Computed values

Within PBEsol, a neutral missing Sr atom (V_Sr) in rock-salt SrO [Fm-3m, No. 225] (32-atom host supercell) is found to have a total spin magnetic moment of the cell of 2 μ_B and a largest atomic spin magnetic moment of 0.234 μ_B. A neutral missing Ge atom (V_Ge) (site 2 of 5) in monoclinic SiGe5N8 [Pm, No. 6] (28-atom host supercell) was studied in PBEsol (remark: doubtful: the moment doesn't fit the electron count, so bands are partly filled on this k-mesh), where its total spin magnetic moment of the cell equals 3.676 μ_B and its largest atomic spin magnetic moment equals 0.707 μ_B. Within PW91, a neutral P self-interstitial (P_i) in orthorhombic GaAl5P6 [C222, No. 21] (24-atom host supercell) (remark: doubtful) is found to have a total spin magnetic moment of the cell of 0.404 μ_B and a largest atomic spin magnetic moment of 0.050 μ_B. A neutral missing P atom (V_P) in trigonal Mg2PCl [P3m1, No. 156] (36-atom host supercell) was studied in PBE+D3 (remark: doubtful: a missing or small moment may come from starting with too little spin, or none), where its total spin magnetic moment of the cell equals 0.000 μ_B and its largest atomic spin magnetic moment equals 0.000 μ_B. A neutral missing Hf atom (V_Hf) in tetragonal HfZrO4 [P-4m2, No. 115] (24-atom host supercell) was studied in PBEsol, where its total spin magnetic moment of the cell equals 4 μ_B and its largest atomic spin magnetic moment equals 0.554 μ_B. Within PBE, substitutional I on the Se site (I_Se) (site 2 of 3) in trigonal Hf2ZrSe6 [P-3m1, No. 164] (1/24 substitution) (remark: doubtful) is found to have a total spin magnetic moment of the cell of 0.050 μ_B and a largest atomic spin magnetic moment of 0.015 μ_B. Within PBEsol, a neutral missing Ga atom (V_Ga) in orthorhombic Sc2YGaN4 [Pmmm, No. 47] (32-atom host supercell) (remark: doubtful: the moment doesn't fit the electron count, so bands are partly filled on this k-mesh) is found to have a total spin magnetic moment of the cell of 1.888 μ_B and a largest atomic spin magnetic moment of 0.174 μ_B. Within vdW-DF-cx, a neutral C-on-Al antisite (4-fold site) in rhombohedral Al4C3 [R-3m] (under -1.5% of biaxial strain in the (0001) plane, 28-atom cell) (remark: doubtful: the moment doesn't fit the electron count, so bands are partly filled on this k-mesh) is found to have a total spin magnetic moment of the cell of 0.868 μ_B and a largest atomic spin magnetic moment of 0.315 μ_B. Within PBE+D3, a neutral missing Zn atom (V_Zn) in sphalerite ZnSe (32-atom host supercell) (remark: doubtful: the moment doesn't fit the electron count, so bands are partly filled on this k-mesh) is found to have a total spin magnetic moment of the cell of 0.886 μ_B and a largest atomic spin magnetic moment of 0.073 μ_B. Within TPSS, Pb substituting for Al (next to 1 As and 3 Sb) in Al3BiAsSb [P3m1] (1 in 12) (remark: doubtful: the moment doesn't fit the electron count, so bands are partly filled on this k-mesh) is found to have a total spin magnetic moment of the cell of 0.556 μ_B and a largest atomic spin magnetic moment of 0.061 μ_B. Substitutional Zn on the Cu site (Zn_Cu) in monoclinic Cs2AuCuO2 [C2/m, No. 12] (1/6 substitution) was studied in r²SCAN (remark: doubtful: the moment doesn't fit the electron count, so bands are partly filled on this k-mesh), where its total spin magnetic moment of the cell equals 0.500 μ_B and its largest atomic spin magnetic moment equals 0.053 μ_B. Substitutional vanadium on the Mo site in a sheet of WMoS2Te2 (25% V-doped, at an in-plane biaxial strain of +2.4%) was studied in r²SCAN, where its total spin magnetic moment of the cell equals 1 μ_B and its largest atomic spin magnetic moment equals 0.696 μ_B.